Computed values

Q: What does r2SCAN give for neutral Au on the In site (site 2 of 3) in tetragonal Pd4AuIn3 (space group P4/mmm) (32-atom cell) (remark: doubtful: the result may have an error that comes from the set-up or the analysis)?
A: The mean outward shift of the defect site's first shell of neighbours is 0.002 Å.

Q: What does PBEsol give for a neutral H interstitial in CeO (space group Fm-3m) (32-atom cell)?
A: The density of states within about 0.4 eV of the Fermi level is 2.458 states/eV per atom.

Q: What does PBEsol give for ZrPt4Hg3Au (space group Fmm2)?
A: The energy of formation is -0.14 eV/atom.

Q: What does r²SCAN+rVV10 give for rhombohedral CsAcS2 (11-20) (space group R-3m) (8.9 Å film)?
A: The electron affinity is 1.45 eV.

Task: estimate the PBEsol+D3(BJ) result for tetragonal MgZnTe2 (110) (space group I-42d) (20.0 Å film).
Answer: electron affinity 3.65 eV

In experiments on MoNiP (Fe2P type, P-62m), the band gap is 0 eV (a metal, no gap).
Task: estimate the PBEsol result for MoNiP (space group Pnma).
Answer: theoretical band gap 0.00 eV

Q: What does PBEsol+DMFT give for tetragonal Mg4HfZrFe2Rh8 (space group I4/mmm)?
A: The theoretical band gap is 0.00 eV.

Task: estimate the PBEsol result for a Br substitutional on Se (site 3 of 3) in monoclinic Ti5Se8 (space group C2/m) (1 in 16).
Answer: density of states within about 0.4 eV of the Fermi level 0.667 states/eV per atom

Q: What does PET-OMat-S (machine-learned potential) give for monoclinic Cr2Sn3Si (space group C2) (remark: not the ground state; doubtful: it relaxed to a cell whose proportions differ from the given one's by over 8%)?
A: The volume is 20.2 Å³/atom.

Task: estimate the r2SCAN result for monoclinic Ti4C2O (space group C2/m).
Answer: volume 11.3 Å³/atom

Q: What does SOGGA11 give for a N substitutional on B in tetragonal Mg2Sc2Ir4B (space group I4/mmm) (1 in 4)?
A: The density of states within about 0.4 eV of the Fermi level is 0.259 states/eV per atom.

Q: What does LDA give for orthorhombic Zr2ZnAl (010) (space group Amm2) (5.0 Å film) (remark: doubtful: it includes the strain energy of another functional's geometry)?
A: The surface energy is 1.84 J/m2.